DFT results

[HSE06] baddeleyite-type HfO2, nearest-neighbor Zr(Hf)–N(O) pair, charge 0, spin 1/2, on the O site with 3 Hf at a mean 2.08 Å, about C1 symmetry, nucleus: N with 2 Hf at 2.10 to 2.11 Å and 1 Zr at 2.19 Å, part of the defect and with the most spin (remark: this charge is never the stable one): ¹⁴N isotropic hyperfine coupling constant = 16.0 MHz, ¹⁴N anisotropic hyperfine constant b (A∥ = a + 2b) = 36.1 MHz, e²Qq/h (¹⁴N) = 6.62 MHz, η_EFG = 0.05, spin density integrated over the atom's Voronoi cell = 0.847 electrons, atomic s spin population ρ_s (PAW sphere) = 0.016 electrons
[DD-PBE0 on HSE06 geometries] wurtzite AlN (P6_3mc, No. 186), nearest-neighbor H(i)–Ca(Al) pair, charge +1, spin 1/2, about C1 symmetry, nucleus: N with 4 Al at 1.85 to 1.90 Å, 2.82 Å from the atom with the most spin: ¹⁴N isotropic hyperfine coupling constant = 3.15 MHz, ¹⁴N anisotropic hyperfine constant b (A∥ = a + 2b) = 3.24 MHz, e²Qq/h (¹⁴N) = 0.15 MHz, spin density integrated over the atom's Voronoi cell = 0.056 electrons